Computed values

- the aqueous cleavage of the Ge-N bond of Ge(OH)3-NHGeH3 (a cluster model of germanium oxynitride) by HF with H3O⁺, 3 further explicit waters, etchant at 1 mol/L, its parts already together, associative path: r²SCAN-D4/SMD//B3LYP-D4 (remark: this method missed its lab check) Gibbs free energy of activation ΔG‡ at 25 °C for the greatest climb from the reactants or any previously reached minimum 57.3 kJ/mol, lg(k/s⁻¹) per bond from Eyring theory at 25 °C and c(preassociated etchant) = 1 mol/L 2.8
- HF-mediated Ga–O bond scission in the Ga2O3 model cluster Ga(OH)F(H2O)-OGa(OH)2(H2O) in water, 3 added explicit waters, c(etchant) = 1 mol/L, via initial addition of the new group to the metal: LC-ωPBE-D3(BJ)/SMD//B3LYP-D4 (remark: this method missed its lab check; the metal has fewer neighbors than in many solids, so may react far more easily than its film; the metal may hold too few waters; ωB97M-V's barriers on metals are below measured ones; forms with a further bridge, which can be much lower, were left out) Gibbs free energy of activation ΔG‡ at 25 °C for the greatest climb from the reactants or any previously reached minimum 37.8 kJ/mol, log10 of the reaction rate per bond in 1/s from the Eyring equation at 25 °C with 1 M etchant 6.2
- HF-mediated Si–Ge bond scission in the SiGe model cluster Si(GeH3)F2-GeH3 in water, 3 extra explicit H2O, [etchant] = 1 M, associative pathway: LC-ωPBE-D3(BJ)/SMD//B3LYP-D4 (remark: this method missed its lab check; ωB97M-V's barriers for Ge and SiGe are far above those from measured etch rates) Gibbs free energy of activation ΔG‡ at 25 °C for the greatest climb from the reactants or any previously reached minimum 80.9 kJ/mol, log10 of the reaction rate per bond in 1/s from the Eyring equation at 25 °C with 1 M etchant -1.4
- wet-etch step in which aqueous OH⁻ cleaves the SiC or SiCO model cluster Si(OH)3-CH(SiH3)2 at the Si-C bond, 3 extra explicit H2O, [etchant] = 1 M, associative pathway: r²SCAN-D4/SMD//B3LYP-D4 (remark: this method missed its lab check) Gibbs free energy of activation ΔG‡ at 25 °C for the greatest climb from the reactants or any previously reached minimum 77.4 kJ/mol, log10 of the reaction rate per bond in 1/s from the Eyring equation at 25 °C with 1 M etchant -0.8
- aqueous cleavage of the Zn-O bond of Zn(OH)(H2O)2-OSn(OH)3 (a cluster model of an oxide of In, Ga, Zn or Sn, such as IGZO or ITO) by HF with H3O⁺, pathway with the new ligand coordinating to the metal first, 3 additional explicit waters, preformed etchant complex at 1 mol/L: r²SCAN-D4/SMD//B3LYP-D4 (remark: this method missed its lab check; the metal has fewer neighbors than in many solids, so may react far more easily than its film; the metal may hold too few waters; ωB97M-V's barriers on metals are below measured ones; forms with a further bridge, which can be much lower, were left out) Gibbs free energy of activation ΔG‡ at 25 °C for the greatest climb from the reactants or any previously reached minimum 23.8 kJ/mol, lg(k/s⁻¹) per bond from Eyring theory at 25 °C and c(preassociated etchant) = 1 mol/L 8.6
- Ge-H bond oxidation by aqueous HO2⁻ (SiGe cluster model Ge(SiH3)(OH)2-H), +3 explicit H₂O, c(etchant) = 1 mol/L, stepwise oxidation, alternative to the most favorable path found: LC-ωPBE-D3(BJ)/SMD//B3LYP-D4 (remark: this method missed its lab check; ωB97M-V's barriers for Ge and SiGe are far above those from measured etch rates) Gibbs free energy of activation ΔG‡ at 25 °C for the greatest climb from the reactants or any previously reached minimum 130.8 kJ/mol
- splitting of Si(CH3)2(OH)–OH (a cluster mimicking low-k organosilica) at the Si–O bond by HF and H3O⁺ acting together in water, adduct-free direct pathway, 1 M etchant as a preformed complex, 3 added explicit waters: PBE0-D3(BJ)/SMD//B3LYP-D4 (remark: this method missed its lab check) Gibbs free energy of activation ΔG‡ at 25 °C for the greatest climb from the reactants or any previously reached minimum 60.3 kJ/mol, lg(k/s⁻¹) per bond from Eyring theory at 25 °C and c(preassociated etchant) = 1 mol/L 2.2
- aqueous GeH(SiH3)(OH)-SiH3 + OH⁻ reaction (Ge–Si cleavage, SiGe cluster model), 3 extra explicit H2O, [etchant] = 1 M, associative pathway: r²SCAN-D4/SMD//B3LYP-D4 (remark: this method missed its lab check; ωB97M-V's barriers for Ge and SiGe are far above those from measured etch rates) Gibbs free energy of activation ΔG‡ at 25 °C for the greatest climb from the reactants or any previously reached minimum 83.0 kJ/mol, log10 of the reaction rate per bond in 1/s from the Eyring equation at 25 °C with 1 M etchant -1.8
- aqueous VO(OH)2-OVO(OH)2 + HF2⁻ reaction (V–O cleavage, V2O5 cluster model), pathway other than the lowest located, new ligand first coordinates at the metal center, 3 additional waters treated explicitly, 1 molar etchant: LC-ωPBE-D3(BJ)/SMD//B3LYP-D4 (remark: this method missed its lab check; the metal has fewer neighbors than in many solids, so may react far more easily than its film; the metal may hold too few waters; ωB97M-V's barriers on metals are below measured ones; forms with a further bridge, which can be much lower, were left out) Gibbs free energy of activation ΔG‡ at 25 °C for the greatest climb from the reactants or any previously reached minimum 47.8 kJ/mol
- HF-induced splitting of the Si–N bond in a water-solvated silicon nitride cluster (Si(NH2)2F-NHSiH3), no further explicit waters, etchant at 1 mol/L, associative path: DLPNO-CCSD(T)/CBS//B3LYP-D4 plus ωB97M-V/SMD solvation (remark: this method missed its lab check; probably overstates the barrier, as another protonated group would leave first; ωB97M-V's Si-N barriers are far below those from measured etch rates) Gibbs free energy barrier at 25 °C (largest rise from the reactants or any preceding minimum, including off-path minima) 134.2 kJ/mol, log10 of the reaction rate per bond in 1/s from the Eyring equation at 25 °C with 1 M etchant -10.7
- Si-Si scission by HF2⁻(aq) (Si model cluster: Si(OH)3-SiH3), 4 additional explicit H₂O, etchant at 1 mol L⁻¹, alternative pathway (associative) rather than the lowest found: ωB97M-V/C-PCM//B3LYP-D4 (remark: this method missed its lab check) Gibbs free energy of activation ΔG‡ at 25 °C for the greatest climb from the reactants or any previously reached minimum 47.6 kJ/mol
- H3PO4-mediated Si–O bond scission in the SiO2 model cluster SiF3-OSi(OH)2F in water, 3 additional explicit H₂O, etchant at 1 mol L⁻¹, alternative pathway (associative) rather than the lowest found: ωB97M-V/SMD//B3LYP-D4 (remark: this method missed its lab check) Gibbs free energy of activation ΔG‡ at 25 °C for the greatest climb from the reactants or any previously reached minimum 48.9 kJ/mol